Simulation summary

formula	symmetry	case	functional	remark	E_surf [J m⁻²]
Ni2As	Fm-3m	(111) surface, 9.3 Å film	GGA-PBEsol	-	1.01
(010) BeTe2Zn surface	Pmc2_1	21.4 Å film	HSE	-	0.31
(10-10) In3La3Pt2Rh surface	P-62m	13.3 Å film	r2SCAN+SOC	doubtful: it includes the strain energy of another functional's geometry	1.17
(101) HfNb2Si2 surface	P4/mbm	10.8 Å film	HSE	doubtful: it includes the strain energy of another functional's geometry	2.85
(11-20) AlLa2Pt surface	R3m	6.8 Å film	r2SCAN+rVV10	-	1.26
CoNi2Te2	Ibam	(010) surface, 10.4 Å film	MACE-MPA-0 (machine-learned potential)	-	0.15
(10-10) Mo3Nb4V2 surface	P-3m1	7.8 Å film	MS-B86bl	doubtful: it includes the strain energy of another functional's geometry	2.82
(11-20) C3Mo2Zr2 surface	R3m	6.3 Å film	HSE	doubtful: it includes the strain energy of another functional's geometry	2.62
RuRh2Pd	R-3m	(11-20) surface, 6.7 Å film	PET-OMat-S (machine-learned potential)	-	2.23
LaYGa2Al2	P-3m1	(11-20) surface, 8.6 Å film	r2SCAN+SOC	doubtful: it includes the strain energy of another functional's geometry	1.31
(11-20) BiCa2Sb surface	R3m	9.8 Å film	HSE	doubtful: it includes the strain energy of another functional's geometry	0.68
(100) ClCuI surface	P-1	16.2 Å film	HISS	doubtful: it includes the strain energy of another functional's geometry	0.29